Calculated properties

We ran r²SCAN+rVV10 on HfCl4 adsorbed on a full inhibitor layer of aniline (bound by aniline + OH* → C6H6N* + H2O; 3.6 per nm²), less one molecule per cell, on wurtzite CoO(0001) with 5.7 bridging OH per nm² (a model of cobalt's native oxide) (1.40 nm² cell) and found that its shortest distance from the molecule's Cl to the surface's Co is 2.32 Å, its shortest distance from the molecule's Hf to the surface's O is 2.04 Å, its height of the precursor's Hf above the undisturbed layer's top heavy atom is -2.3 Å and its net Bader charge of the adsorbed molecule is -0.17 e.